First-principles data

Crystal  Symmetry  System  Functional  Remark  Result
O vacancy binding two H atoms in amorphous In-Ga-O (In:Ga = 1:2)  -  -  DD-PBE0  a learned potential made the glass; not checked against measurements  standard deviation over sites of the Fermi level at which charge states +2 and 0 have equal formation energy 0.28 eV; σ[ε(+2/0)] over sites, any downhill hops included for each charge state 0.23 eV
W(110) with 3.5×10¹⁴ Cl/cm² on its terrace  -  etch step *WOCl2 + *Cl → WOCl3(g) (the W is an adatom, and takes Cl from the terrace), 1.13 nm² surface cell  transition-state theory on r²SCAN+rVV10  not checked against measurements; a higher saddle may lie on the way; the products lie above the transition state  log10 of the rate constant of the barrier-crossing step at 25 °C, with k in s⁻¹ 1.0; log10 of the rate constant of the barrier-crossing step at 250 °C, with k in s⁻¹ 5.8; log10 of the rate constant of the barrier-crossing step at 600 °C, with k in s⁻¹ 8.4
substrate-free Hf0.5Zr0.5O2 film 2 cation layers thick, cut parallel to the (110) plane of the tetragonal P42/nmc crystal  -  indexed on a 3.6 × 3.6 × 5.2 Å cell, Hf and Zr in alternate planes, in-plane lattice relaxed, with areas as cut, bare, held to its symmetry  r²SCAN on r²SCAN+rVV10 geometries  not checked against measurements  energy of the parent bulk crystal relative to the bulk monoclinic (P21/c) phase 114.1 meV per cation
zinc blende GaN with Li on 12.5% of the cation sites and Nb on 12.5% of the cation sites  -  stress-free, one quasi-random Ga36Li6Nb6N48 cell  r²SCAN+rVV10  not checked against measurements  a-axis lattice parameter 4.539 Å
Nb- and N-doped o-Hf0.5Zr0.5O2 (Pca2₁), Nb on 6.25% of cation sites and N on 3.12% of anion sites  -  zero stress, one Hf15Zr15Nb2O62N2 special quasirandom structure (SQS)  DFT-HSE06  not checked against measurements  Hill-averaged bulk modulus 207 GPa; G_VRH 112 GPa
gaseous Fe(C2Me2)(CO)3  -  name: (2-butyne)tricarbonyliron  ωB97M-V//ωB97X-D3(BJ)  not checked against measurements; far from the other functionals; a ground state's spin is unsure  adiabatic ionisation energy 6.65 eV
the gas-phase dissociative ionization e⁻ + Ga(OH2) → Ga + H2O⁺ + 2 e⁻  -  -  ωB97M-V//ωB97X-D3(BJ)  not checked against measurements  thermodynamic threshold (T = 0 K) 12.65 eV
substitutional Nb on the Zr site in freestanding 1T-ZrS2 monolayer  -  -  DFT-HSE06  not checked against measurements  formation energy when neutral (from bcc Nb and hcp Zr) 2.34 eV
SiHMe3 adsorbed on bare monoclinic HfO2(-111)  -  molecular adsorption, coverage 0.76 nm⁻²  r²SCAN+rVV10  -  sum of the net atomic Bader charges over the adsorbate 0.05 e; ΔE_vac on adsorption -0.64 eV
zinc-blende GaAs  -  As–H defect pair (As_Ga–H_i), charge -1, atom: Ga with 4 As at 2.41 to 2.48 Å, 4.5 Å from the defect  HSE06 ΔSCF on r²SCAN geometries  such values missed their lab check, which had only other elements; one k-point can split like atoms by about 0.3 eV  Ga 2p core-level shift (CLS) referenced to the ideal bulk crystal -0.37 eV
splitting of surface-bound SiCl3OC(CH3)(CHC(CH3)(O)) into surface-bound acac and SiCl3 fragments on the RuSi(110) slab (structure type CsCl) terminated by Ru and Si  -  acac: acetylacetonate  rev-vdW-DF2  this method missed its lab check; a lower, chelated state may have been missed; DFT didn't follow the whole path  forward activation barrier from the adsorbed reactant 0.69 eV
C  Fd-3m  pure shear stress on the (110) plane in the [001] direction  HSE06 on r²SCAN geometries  on a coarse k-mesh that may miss the band edges  Eg at σ_max(r2SCAN) 1.52 eV
CoSi2  Fm-3m  Mo dopant on a Co site, Δμi ≤ 0 and vacancy E_f ≥ 0 as the only bounds on the rich limits, no limits from other compounds  DFT-r2SCAN  not checked against measurements  solution energy of Mo under Co-rich conditions, relative to bulk Mo 2.62 eV; solution energy of Mo under Si-rich conditions, relative to bulk Mo 1.39 eV
gas-phase protolysis Pt(MeCp)(CH3)3 + CH3CH(CH3)OH → Pt(CH3CH(CH3)O)(MeCp)(CH3)2 + CH4  -  -  ωB97X-D3(BJ)  -  ΔSr(T = 298 K, P = 1 bar) -63.5 J/(mol K); ΔZPVE from reactants to products -3.3 kJ/mol
amorphous SiO2 with 4.1 OH per nm²  -  band of the twist of CH2 bonded to two C (one mode per cell) at the reacting site after the step O-H* + Si(nPr)(OMe)3 → O-Si(nPr)(OMe)2* + MeOH, 1.5 nm² cell  DFT-PBEsol  not checked against measurements; one small patch, and a learned potential made the glass; the product may have lower forms  per-cell infrared absorption intensity for light polarized normal to the surface 1.1 km/mol
surface reaction CH2OH* → HCHO* + H* on the Si-terminated MnP-type RhSi(011) surface (axes b < a < c)  -  -  optB88-vdW//rev-vdW-DF2  the same calculation in rev-vdW-DF2 missed its lab check  forward activation barrier from the adsorbed reactant 0.69 eV